First-principles data

Formula, Space group, Theory, Remark, Energy of mixing from Ag3Ga and Ag3Sn in the Pm-3m structure [meV/atom]
Ag9GaSn2, P-3m1, DFT (LDA), doubtful: it includes the strain energy of another functional's geometry, 10.89